With DFT-LDA, we obtain for the (10-10) trigonal Cd1 Mg2 O3 surface (space group P-3m1) (10.6 Å film) a surface energy of 2.64 J/m2.

Calculations on cubic Mo1 Si1 (space group P2$_1$3) with DFT (PBEsol) yield a DOS near E$_F$ (about ±0.2 eV) of 0.687 states/eV per atom.

With DFT-LDA, we obtain for the (11-20) rhombohedral Al1 As2 Ga3 P2 surface (space group R3m) (5.9 Å film) an IP of 5.38 eV.

With DFT (PBEsol), we obtain for the (010) orthorhombic Al3 Ni1 Pt1 Ti1 surface (space group Amm2) (3.9 Å film) a surface energy of 1.82 J/m2.

With DFT (PBEsol), we obtain for B2 NiAl (space group Pm-3m) a DOS near E$_F$ (about ±0.2 eV) of 0.411 states/eV per atom and a mean carrier speed at the Fermi energy of 7.405 10⁵ m/s.

Calculations on Rb2SnBr2Cl4 (space group I4/mmm) with GW (G0W0@PBE) yield a computed energy band gap of 4.21 eV.

Calculations on monoclinic N2 Sc1 Y1 (space group C2/m) with SevenNet-0 (machine-learned potential) yield a formation enthalpy of -1.81 eV per atom.

With DFT-LDA, we obtain for carbon on the phosphorus site in hexagonal BP (boron phosphide) (space group P6$_3$/mmc) (1 in 18) (remark: doubtful: it includes the strain energy of another functional's geometry) a substitutional energy of 1.59 eV.

Calculations on the (11-20) trigonal C2 Si2 Sn1 Ta1 surface (space group P3m1) (6.2 Å film) with DFT (PBE) yield an avg. NN distance r$_{NN}$ of 2.008 Å, a film thickness measured between the outermost atomic centers of 5.213 Å and a minimum interatomic distance of 1.785 Å.

Calculations on the (11-20) trigonal Cd1 Hg1 S1 Te1 surface (space group P3m1) (6.5 Å film) with DFT (PBE) yield an IP of 5.45 eV.

Experimentally, unstrained BaTiO3 (P4mm) has a band gap of 3.25 eV. With PBE0, we obtain for orthorhombic BaTiO$_3$ (BTO) (space group Pmm2) (under -1% of biaxial strain in the (100) plane) a computed largest gap near E$_F$ of 4.106 eV and a computed energy separation between the highest filled and lowest empty states of 4.106 eV.

Calculations on the (100) surface of LiMgAs (space group P4/nmm) (5.9 Å film) with HSE06 hybrid DFT yield a computed energy band gap of 0.00 eV.

With PBE+D4, we obtain for a 2D sheet of monoclinic AlBr$_3$ (aluminum tribromide) (space group C2/m) (3 layers) an IP of 6.90 eV.

Calculations on a neutral native nitrogen interstitial in willemite-II silicon nitride (28-atom cell, Si-rich) with DFT (PBEsol) yield a defect formation enthalpy ΔH$_f$ of 6.72 eV.

Calculations on the (100) surface of SrNi2Ge2 (space group I4/mmm) (8.3 Å film) with vdW-DF-C09 (remark: doubtful: it includes the strain energy of another functional's geometry) yield a surface energy of 1.43 J/m2.

With r2SCAN meta-GGA, we obtain for a neutral Ti vacancy (site 2 of 2) in Ti2HfCN2 (space group Imm2) (30-atom cell, from the pure elements) a defect formation enthalpy ΔH$_f$ of 4.28 eV.